DFT results

platinum disulfide/hafnium diselenide bilayer was studied in r2SCAN+rVV10, where its areal binding energy equals 14.4 meV/Å^2, its interlayer distance d equals 3.38 Å and its interface dipole (ID) equals 0.0162 eV.
Within r2SCAN+rVV10, HfSeS on Mo0.75W0.25Te2 is found to have an areal binding energy of 15.4 meV/Å^2, an interlayer distance d of 3.60 Å and an interface dipole (ID) of 0.112 eV.
Within r2SCAN+rVV10, PtSeTe/zirconium nitride bromide bilayer is found to have an areal binding energy of 13.2 meV/Å^2, an interlayer distance d of 3.74 Å and an interface dipole (ID) of 0.0828 eV.
Within r2SCAN+rVV10, CaFI/arsenene bilayer is found to have an areal binding energy of 9.94 meV/Å^2, an interlayer distance d of 3.81 Å and an interface dipole (ID) of -0.119 eV.
Within r2SCAN+rVV10, PtSTe/tungsten diselenide bilayer is found to have an areal binding energy of 16.0 meV/Å^2, an interlayer distance d of 3.70 Å and an interface dipole (ID) of -0.0211 eV.
Within r2SCAN+rVV10, magnesium hydroxide/WTeS bilayer is found to have an areal binding energy of 15.1 meV/Å^2, an interlayer distance d of 2.36 Å and an interface dipole (ID) of -0.209 eV.
Within r2SCAN+rVV10, PtSeTe/tin diselenide bilayer (remark: unreliable, as it has next to no gap) is found to have an areal binding energy of 13.8 meV/Å^2, an interlayer distance d of 3.62 Å and an interface dipole (ID) of -0.330 eV.
Within r2SCAN+rVV10, CH/hafnium diselenide bilayer (remark: unreliable, as it has next to no gap) is found to have an areal binding energy of 13.6 meV/Å^2, an interlayer distance d of 2.78 Å and an interface dipole (ID) of -0.223 eV.
Within r2SCAN+rVV10, MoSTe/Mo₀.₇₅W₀.₂₅S₂ bilayer is found to have an areal binding energy of 17.9 meV/Å^2, an interlayer distance d of 3.73 Å and an interface dipole (ID) of -0.113 eV.
Within r2SCAN+rVV10, BiClTe/tin diselenide bilayer is found to have an areal binding energy of 12.0 meV/Å^2, an interlayer distance d of 3.60 Å and an interface dipole (ID) of -0.0848 eV.
GaSe on Mo0.75W0.25Se2 was studied in r2SCAN+rVV10, where its areal binding energy equals 14.5 meV/Å^2, its interlayer distance d equals 3.52 Å and its interface dipole (ID) equals -0.0593 eV.
Mo₀.₂₅W₀.₇₅S₂/In2Se3-oct bilayer was studied in r2SCAN+rVV10, where its areal binding energy equals 15.7 meV/Å^2, its interlayer distance d equals 3.41 Å and its interface dipole (ID) equals -0.131 eV.
hafnium triselenide/MoTeS bilayer was studied in r2SCAN+rVV10, where its areal binding energy equals 17.6 meV/Å^2, its interlayer distance d equals 3.42 Å and its interface dipole (ID) equals -0.105 eV.
Within r2SCAN+rVV10, GeBi2Te4 on MoSi2N4 is found to have an areal binding energy of 16.3 meV/Å^2, an interlayer distance d of 3.55 Å and an interface dipole (ID) of 0.134 eV.
BiITe/WSi₂N₄ bilayer was studied in r2SCAN+rVV10, where its areal binding energy equals 14.7 meV/Å^2, its interlayer distance d equals 3.54 Å and its interface dipole (ID) equals 0.127 eV.
zirconium diselenide/germanium monosulfide bilayer was studied in r2SCAN+rVV10, where its areal binding energy equals 16.7 meV/Å^2, its interlayer distance d equals 3.23 Å and its interface dipole (ID) equals 0.127 eV.